Calculated properties

Compound, Symmetry, Functional, P-type doping limit above the valence-band top [eV], N-type doping limit below the conduction-band bottom [eV]
chalcopyrite BeSnAs2, I-42d, "the study of doping limits (r2SCAN, against HSE06's band edges)", -0.37, 0.09
monoclinic ZrCu2Ba2S5, C2/m, "the study of doping limits (r2SCAN, against HSE06's band edges)", -0.44, -0.42
tetragonal Ga2GeS, I-42d, "the study of doping limits (r2SCAN, against HSE06's band edges)", 0.21, 0.29
chalcopyrite CdGeP2, I-42d, "the study of doping limits (r2SCAN, against HSE06's band edges)", -0.07, 0.01